Computed values

With PBE0, we obtain for ScInO3 [P63/mmc] (at 6 GPa) a calculated smallest direct gap of 4.902 eV.

With GGA-PBEsol, we obtain for ordered Si0.25Ge0.75O2 [C2] (uniaxially strained by +3% along [100]) a lattice constant a of 7.278 Å, a lattice constant b of 7.015 Å, a lattice constant c of 7.066 Å, a density of 3.442 g/cm³, a mean distance to the nearest neighbour of 1.700 Å and a shortest distance from O to its first shell of neighbours of 1.628 Å.